Calculated properties

Compound; System; Theory; Remark; Result
pristine surface of amorphous InGaZnO4; C atom (bonded to O, and to O and Ga of the surface) of intact adsorbed CO, adsorption density 0.86 nm⁻²; HSE06 ΔSCF on r2SCAN+rVV10 geometries; "its lab check passed, but had no case like this; one small patch, and a learned potential made the glass; a bond of the surface opens"; BE(C 1s) relative to E_vac of the surface prior to adsorption (single-line experimental calibration) 293.06 eV
bare monoclinic HfO2(-111); "C atom (bonded to 3 H and N; C-N 1.45 Å; one of 7 alike) of intact adsorbed Hf(NMe2)4, coverage 0.76 per nm²"; HSE06 ΔSCF on r2SCAN+rVV10 geometries; its lab check passed, but had no case like this; BE(C 1s) relative to E_vac of the surface prior to adsorption (single-line experimental calibration) 290.46 eV
clean NiAl(110); "C atom (in a molecule with no bond to the surface; bonded to 3 C and Ru; one of 2 alike) of intact adsorbed Ru(EtCp)2, adsorption density 1.08 nm⁻²"; r2SCAN ΔSCF on r2SCAN+rVV10 geometries; "its lab check passed, but had no case like this; the hole is probably overscreened in this small cell"; C 1s BE (vs. E_F, one-point calibration to experiment) 284.64 eV
Si(100)-(2×1), with one H on each dimer atom; "C atom (in C2H2; bonded to H and C, and to Si of the surface; one of 2 alike) of reacted C2H2 (inserted into a surface Si-Si bond), coverage 0.85 per nm²"; HSE06 ΔSCF on r2SCAN+rVV10 geometries; "other products may be lower; less sure, as electrons probably drifted into a level that the hole pulls down"; BE(C 1s) relative to E_vac of the surface prior to adsorption (single-line experimental calibration) 288.54 eV